strontium gallium nitride (Sr6Ga5N) (space group R-3c) | r2SCAN | DOS near E_F (about ±0.4 eV): 0.405 states/eV per atom
Ba3Pd3Cu intermetallic (space group C2/m), (001)-oriented surface, 14.9 Å film | r2SCAN | surface energy γ: 0.60 J/m²
hexagonal magnesium diboride, point defect Nb_Mg, 25% Nb | LDA | DOS near E_F (about ±0.4 eV): 0.292 states/eV per atom
zirconium tungsten molybdenum nitride (ZrW2MoN2) (space group P4mm), (110)-oriented surface, 6.4 Å film | r2SCAN | calculated bandgap: 0.00 eV
AuCsTe2Se (space group C2/c), point defect Vac_Te×, 40-atom cell | r2SCAN | average outward displacement of the defect's nearest neighbors: -0.606 angstrom | maximum displacement of a host atom from its unrelaxed position: 1.602 angstrom
strontium tin telluride (SrSn2Te3) (space group Immm) | r2SCAN | average electron effective mass: 0.13 m_0
Cs2Li2ThSe4 (space group C2/m), neutral Cs vacancy, 27-atom cell, from the pure elements | HSE06 (remark: doubtful: it includes the strain energy of another functional's geometry) | ΔE_f: 3.62 eV
LaIr2O6 (space group P-31m) | r2SCAN | lattice parameter a: 5.284 angstrom | c lattice constant: 5.103 angstrom | density: 8.334 g cm⁻³ | average nearest-neighbor distance: 2.042 angstrom | mean separation ⟨d⟩ between iridium and its 6 closest neighbors: 1.992 angstrom
niobium telluride (Nb2Te3) (space group C2/m), (010)-oriented surface, 3.6 Å film | HSE06 | calculated bandgap: 0.64 eV
magnesium yttrium arsenide (Mg2YAs2), (11-20) slab, about 11 Å thick (on the ordered crystal's own axes) | HISS+SOC | DOS near E_F (about ±0.2 eV): 0.382 states/eV per atom
Al4In2As3Sb3 (space group P3m1), point defect Vac_In× (next to 4 As), 48-atom cell | r2SCAN50 (remark: doubtful: the moment doesn't fit the electron count, so bands are partly filled on this k-mesh) | calculated width of the largest electronic gap close to E_F: 0.340 eV | calculated electronic gap between occupied and empty levels: 0.000 eV | M_tot per cell: 2.5 Bohr magnetons | highest spin moment of any atom: 0.386 Bohr magnetons
Au3InGaSb (space group P21/m) | r2SCAN | DOS near E_F (about ±0.4 eV): 0.368 states/eV per atom
scandium molybdenum boride (ScMoB2) (space group Amm2) | PBEsol | average volume per atom: 11.2 A^3/atom
lithium lutetium rhodium antimonide (LiLuRhSb) (space group Imm2) | PBEsol | bulk modulus B_0: 113 GPa
(100)-oriented AgLi2AsS4 surface (space group I-42m), 11.1 Å film | r2SCAN | calculated bandgap: 1.56 eV
cesium aluminum selenide (CsAlSe2) (space group C2/c), (001)-oriented surface, 5.5 Å film | MACE-MPA-0 (machine-learned potential) | surface energy γ: 0.37 J/m²
potassium gold carbide (KAuC2) (space group P4/mmm), point defect C_Au×, 32-atom cell | DD-RSH-CAM (remark: doubtful: the run may have ended in a false, metastable or unconverged electronic or spin state) | calculated width of the largest electronic gap close to E_F: 1.238 eV | calculated electronic gap between occupied and empty levels: 0.000 eV
Pd (palladium) (space group Fm-3m), point defect Ta_Pd, 6.25% Ta | PBEsol+SOC | DOS near E_F (about ±0.4 eV): 1.260 states/eV per atom
Ag3O (space group P-31m), neutral Ag vacancy, 24-atom cell | PBEsol | DOS near E_F (about ±0.4 eV): 0.358 states/eV per atom
VCr2 intermetallic (space group Cmcm), (010)-oriented surface, 6.1 Å film | PET-OMat-S (machine-learned potential) | surface energy γ: 2.99 J/m²
SnZrS2Se2 (space group P-3m1), point defect Hf_Sn, 1 in 4 | r2SCAN+D3(BJ) | ΔE_sub: -3.29 eV
CdSbSe2I (space group C2/m) | PET-OMAD-S (machine-learned potential) | average volume per atom: 27.9 A^3/atom
calcium nickel copper germanide (Ca2Ni4CuGe3) (space group P-4m2) | HSE06 | DOS near E_F (about ±0.4 eV): 0.472 states/eV per atom
Mg2TaPt3 (space group P4/mmm), (110) surface, 8.1 Å film | r2SCAN | surface energy γ: 1.90 J/m²